Computed values

| Compound | System | Method | Remark | Result |
|---|---|---|---|---|
| amorphous PtAl (a-PtAl) | melt-and-quench method | PBEsol | a learned potential made the glass | characteristic distance from Al to its nearest Al neighbour 2.78 Å; typical separation between each Al atom and its closest Pt atom 2.49 Å; characteristic distance from Pt to its nearest Pt neighbour 2.78 Å |
| gaseous Ir(O2CH)2 | name: bis(formato)iridium | CCSD(T)//ωB97X-D3(BJ) | not checked against measurements; a ground state's spin is unsure | AEA 1.62 eV; anion VDE 1.78 eV |
| amorphous Ga2O3 | Ga atom (bonded to 5 O; to 4 O without the defect; 2.56 Å from the defect) at interstitial H (charge -1; as a hydroxyl; nearest metals Ga at 2.6 Å, Ga at 2.6 Å, Ga at 2.8 Å, Ga at 2.8 Å and Ga at 2.9 Å) | r²SCAN | such values missed their lab check; a learned potential made the glass; metals trap two of the electrons, and in HSE06 such forms are almost never as stable as charge +1 | ⁷¹Ga quadrupolar coupling constant C_Q 15.4 MHz; asymmetry ηQ of the quadrupole coupling tensor 0.29 |
| OH/δ-Ni2Si(100), Ni-terminated surface (lattice constants c > a > b) | periodic surface cell of 1.05 square nanometres | rev-vdW-DF2 | the surface itself rearranges; at best metastable in rev-vdW-DF2 | eΦ at an adsorbate coverage of 12.4 per nm² 4.80 eV; average net Bader charge on each adsorbate at 12.4 nm^-2 -0.67 e |